First-principles data

TiTaC2 (space group No. 166), Mn-on-Ti substitution (Mn_Ti), substituted fraction x = 1/7
functional: GGA-PBE
remark: doubtful: it includes the strain energy of another functional's geometry
energy of substitution: 3.0 eV

Ga3P2As (space group No. 156), S-on-P substitution (S_P) (site 2 of 2), substituted fraction x = 1/8
functional: GGA-PBE
energy of substitution: 0.4 eV

tetragonal PbTiO3, Ba-on-Pb substitution (Ba_Pb), substituted fraction x = 1/6
functional: r²SCAN
remark: doubtful: it includes the strain energy of another functional's geometry
energy of substitution: -4.2 eV

ordered Ga0.5In0.5As (space group No. 156), Cd-on-In substitution (Cd_In) (site 1 of 2), substituted fraction x = 1/8
functional: DFT-LDA
energy of substitution: 0.6 eV

ZrSn2S4Se2 (space group No. 156), Nb-on-Zr substitution (Nb_Zr), substituted fraction x = 1/4
functional: PBE+D3(BJ)
energy of substitution: 2.0 eV

TaMoS4 (space group P-6m2), P substituting for S (next to 3 Mo), 1 in 16
functional: MACE-MPA-0 (machine-learned potential)
remark: doubtful: it includes the strain energy of another functional's geometry
energy of substitution: 1.3 eV

K2NaCl3 (space group No. 164), Pb-on-Na substitution (Pb_Na), substituted fraction x = 1/4
functional: PET-OMat-S (machine-learned potential)
energy of substitution: 3.2 eV

Si3C2Ge (space group I-4m2), N substituting for C, 1 in 10
functional: r²SCAN
energy of substitution: 0.2 eV

TiMoN2 (space group No. 156), vanadium-on-Mo substitution (site 2 of 2), substituted fraction x = 1/8
functional: r²SCAN
energy of substitution: -1.2 eV

Sn2PtS6 (space group No. 164), Cl-on-S substitution (Cl_S) (site 1 of 3), substituted fraction x = 1/24
functional: SevenNet-l3i5+D3(BJ) (machine-learned potential)
energy of substitution: 0.2 eV

Ag3In2BiO6 (space group No. 12), Ti-on-In substitution (Ti_In), substituted fraction x = 1/6
functional: PET-MAD-S 1.6 (machine-learned potential)
energy of substitution: -4.1 eV

In2Ga2AlSb5 (space group R3m), Cd substituting for Al, 1 in 4
functional: r²SCAN
energy of substitution: 0.7 eV

W2MoSi6 (space group No. 69), Nb-on-W substitution (Nb_W), substituted fraction x = 1/6
functional: r²SCAN
energy of substitution: -0.3 eV

ordered Ga0.5Al0.5P (space group No. 160), Te-on-P substitution (Te_P) (next to 1 Al and 3 Ga), substituted fraction x = 1/14
functional: GGA-PBEsol
energy of substitution: 1.4 eV

PbAl2O4 (space group No. 40), Ge-on-Al substitution (Ge_Al), substituted fraction x = 1/12
functional: r2SCAN+rVV10
energy of substitution: 5.7 eV

Ba2Zr7O16 (space group No. 148), Ta-on-Zr substitution (Ta_Zr) (6-fold site), substituted fraction x = 1/7
functional: SevenNet-l3i5 (machine-learned potential)
energy of substitution: 1.7 eV